Simulation summary

compound & space group & method & result \\
\hline
RbCO & I4/mmm & r2SCAN & electrons per atom (filled shells, Rb 4p) 6.0; band centre from the valence band top (filled shells, Rb 4p) -11.16 eV; electrons per atom (filled shells, C 2p) 2.5; band centre from the valence band top (filled shells, C 2p) -3.82 eV; electrons per atom (filled shells, O 2p) 4.9; band centre from the valence band top (filled shells, O 2p) -4.69 eV \\
Mn$_{2}$RhCu & No. 25 & r2SCAN & electrons per atom (filled shells, Mn 3d) 5.6; band centre from the Fermi level (filled shells, Mn 3d) -3.07 eV; electrons per atom (filled shells, Rh 4d) 8.5; band centre from the Fermi level (filled shells, Rh 4d) -2.40 eV; electrons per atom (filled shells, Cu 3d) 9.7; band centre from the Fermi level (filled shells, Cu 3d) -2.94 eV \\
Mn$_{2}$Co$_{5}$GeB$_{2}$ & No. 127 & r2SCAN & electrons per atom (filled shells, Ge 4p) 3.0; band centre from the Fermi level (filled shells, Ge 4p) -4.63 eV; electrons per atom (filled shells, B 2p) 2.7; band centre from the Fermi level (filled shells, B 2p) -4.56 eV \\
BiSbS3 & Pnma & r²SCAN+rVV10 & electrons per atom (filled shells, Bi 6s) 1.9; band centre from the valence band top (filled shells, Bi 6s) -9.96 eV; electrons per atom (filled shells, Bi 6p) 2.2; electrons per atom (filled shells, Sb 5s) 1.9; band centre from the valence band top (filled shells, Sb 5s) -7.85 eV; electrons per atom (filled shells, Sb 5p) 2.4 \\
NiSiTe & No. 29 & r2SCAN & electrons per atom (filled shells, Ni 3d) 8.8; band centre from the Fermi level (filled shells, Ni 3d) -2.35 eV; electrons per atom (filled shells, Si 3p) 2.7; band centre from the Fermi level (filled shells, Si 3p) -3.30 eV; electrons per atom (filled shells, Te 5s) 1.8; band centre from the Fermi level (filled shells, Te 5s) -11.66 eV \\
ScMgSn$_{2}$ & No. 123 & r2SCAN & electrons per atom (filled shells, Sc 3d) 2.1; band centre from the Fermi level (filled shells, Sc 3d) -1.94 eV; electrons per atom (filled shells, Sn 5s) 1.6; band centre from the Fermi level (filled shells, Sn 5s) -7.59 eV; electrons per atom (filled shells, Sn 5p) 3.1; band centre from the Fermi level (filled shells, Sn 5p) -3.16 eV \\
Y$_{2}$RhZn & No. 123 & r2SCAN & electrons per atom (filled shells, Y 4d) 2.2; band centre from the Fermi level (filled shells, Y 4d) -2.08 eV; electrons per atom (filled shells, Rh 4d) 8.4; band centre from the Fermi level (filled shells, Rh 4d) -2.43 eV; electrons per atom (filled shells, Zn 3d) 9.9; band centre from the Fermi level (filled shells, Zn 3d) -7.28 eV \\
SrCu$_{2}$ZnAl & No. 44 & r2SCAN & electrons per atom (filled shells, Cu 3d) 9.8; band centre from the Fermi level (filled shells, Cu 3d) -3.07 eV; electrons per atom (filled shells, Zn 3d) 10; band centre from the Fermi level (filled shells, Zn 3d) -7.48 eV; electrons per atom (filled shells, Al 3p) 3.0; band centre from the Fermi level (filled shells, Al 3p) -2.51 eV \\
Mn2Fe3 & C2/c & r2SCAN & electrons per atom (filled shells, Mn 3d) 5.7; band centre from the Fermi level (filled shells, Mn 3d) -2.30 eV; electrons per atom (filled shells, Fe 3d) 6.7; band centre from the Fermi level (filled shells, Fe 3d) -2.62 eV \\
Ti6Sn2N & Fm-3m & r2SCAN & electrons per atom (filled shells, N 2p) 4.2; band centre from the Fermi level (filled shells, N 2p) -5.33 eV \\
Bi$_{2}$AlSe$_{2}$BrCl$_{4}$ & No. 2 & r²SCAN+rVV10 & electrons per atom (filled shells, Bi 6s) 1.9; band centre from the valence band top (filled shells, Bi 6s) -10.06 eV; electrons per atom (filled shells, Bi 6p) 2.2; electrons per atom (filled shells, Al 3p) 1.5; electrons per atom (filled shells, Se 4p) 4.4; band centre from the valence band top (filled shells, Se 4p) -1.99 eV \\
Pd3AgAu4 & C2/m & r2SCAN & electrons per atom (filled shells, Pd 4d) 9.5; band centre from the Fermi level (filled shells, Pd 4d) -1.99 eV; electrons per atom (filled shells, Ag 4d) 9.8; band centre from the Fermi level (filled shells, Ag 4d) -4.16 eV; electrons per atom (filled shells, Au 5d) 9.7; band centre from the Fermi level (filled shells, Au 5d) -4.12 eV \\
BaErMn2O5 & P4/nmm & r²SCAN+U & electrons per atom (filled shells, Ba 5p) 5.9; band centre from the Fermi level (filled shells, Ba 5p) -12.88 eV; electrons per atom (filled shells, Er 5d) 1.2; band centre from the Fermi level (filled shells, Er 5d) -4.93 eV; electrons per atom (filled shells, Mn 3d) 5.1; band centre from the Fermi level (filled shells, Mn 3d) -4.03 eV \\
C$_{9}$H$_{10}$AgClN$_{6}$O$_{4}$ & No. 2 & r²SCAN+rVV10 & electrons per atom (filled shells, Ag 4d) 9.8; band centre from the valence band top (filled shells, Ag 4d) -2.01 eV; electrons per atom (filled shells, C 2p) 2.5; band centre from the valence band top (filled shells, C 2p) -5.74 eV; electrons per atom (filled shells, O 2p) 4.7; band centre from the valence band top (filled shells, O 2p) -3.90 eV \\
Cs$_{2}$Ag$_{2}$PbF$_{6}$ & No. 12 & r2SCAN & electrons per atom (filled shells, Cs 5p) 5.9; band centre from the valence band top (filled shells, Cs 5p) -6.77 eV; electrons per atom (filled shells, Ag 4d) 9.9; band centre from the valence band top (filled shells, Ag 4d) -1.57 eV; electrons per atom (filled shells, Pb 6s) 1.9; band centre from the valence band top (filled shells, Pb 6s) -5.07 eV \\
NbV$_{2}$Ir & No. 131 & r2SCAN & electrons per atom (filled shells, Nb 4d) 4.4; band centre from the Fermi level (filled shells, Nb 4d) -2.76 eV; electrons per atom (filled shells, V 3d) 3.9; band centre from the Fermi level (filled shells, V 3d) -1.82 eV; electrons per atom (filled shells, Ir 5d) 7.8; band centre from the Fermi level (filled shells, Ir 5d) -3.85 eV \\